First-principles data

In2Al2STe3 (P3m1), (0001) biaxial strain, ε = +1%; PBEsol+D3(BJ); electron band mass 0.16 m0